1. ZnCrTeO6 (P-31c): DFT (r2SCAN) effective DOS N_v (T = 300 K) 2.7e+20 cm⁻³, VB1–VB2 splitting in the spin channel of the VBM 0.04 eV, depth of the opposite-spin valence-band top below the VBM 0.88 eV
2. ordered CsCeSe0.5S1.5 (P3m1): r2SCAN+rVV10 effective DOS N_v (T = 300 K) 1.7e+21 cm⁻³, VB1–VB2 splitting in the spin channel of the VBM 1.91 eV, depth of the opposite-spin valence-band top below the VBM 0.02 eV
3. Ag2Cl6TlV (P1): r2SCAN+U+rVV10 effective DOS N_v (T = 300 K) 1.3e+20 cm⁻³, VB1–VB2 splitting in the spin channel of the VBM 0.14 eV, depth of the opposite-spin valence-band top below the VBM 0.02 eV
4. orthoferrite EuFeO3 (Pnma): r2SCAN+U effective DOS N_v (T = 300 K) 4.5e+19 cm⁻³, VB1–VB2 splitting in the spin channel of the VBM 0.00 eV, depth of the opposite-spin valence-band top below the VBM 0.09 eV
5. F6InTl2V (P-1): r2SCAN+U effective DOS N_v (T = 300 K) 1e+21 cm⁻³, VB1–VB2 splitting in the spin channel of the VBM 0.01 eV, depth of the opposite-spin valence-band top below the VBM 0.56 eV
6. KPuS2 (R-3m): r2SCAN+rVV10 effective DOS N_v (T = 300 K) 1.2e+19 cm⁻³, VB1–VB2 splitting in the spin channel of the VBM 0.52 eV, depth of the opposite-spin valence-band top below the VBM 2.13 eV
7. MnCr2HfS6 (R3): DFT (r2SCAN) effective DOS N_v (T = 300 K) 2.1e+20 cm⁻³, VB1–VB2 splitting in the spin channel of the VBM 0.00 eV, depth of the opposite-spin valence-band top below the VBM 0.51 eV
8. MgO12P3TiW (Cc): r2SCAN+U effective DOS N_v (T = 300 K) 1e+21 cm⁻³, VB1–VB2 splitting in the spin channel of the VBM 0.00 eV, depth of the opposite-spin valence-band top below the VBM 0.85 eV
9. C14H12CoN8 (P-1): r2SCAN+rVV10 effective DOS N_v (T = 300 K) 4.7e+20 cm⁻³, VB1–VB2 splitting in the spin channel of the VBM 0.04 eV, depth of the opposite-spin valence-band top below the VBM 0.08 eV
10. Gd3FeGaS7 (P63): DFT (r2SCAN) effective DOS N_v (T = 300 K) 2e+20 cm⁻³, VB1–VB2 splitting in the spin channel of the VBM 0.78 eV, depth of the opposite-spin valence-band top below the VBM 0.01 eV
11. La5Mo4O16 (P1): r2SCAN+U effective DOS N_v (T = 300 K) 1.8e+20 cm⁻³, VB1–VB2 splitting in the spin channel of the VBM 0.19 eV, depth of the opposite-spin valence-band top below the VBM 0.47 eV
12. manganese(III) arsenate (MnAsO4) (P21/c): r2SCAN+U effective DOS N_v (T = 300 K) 1.7e+20 cm⁻³, VB1–VB2 splitting in the spin channel of the VBM 0.00 eV, depth of the opposite-spin valence-band top below the VBM 0.96 eV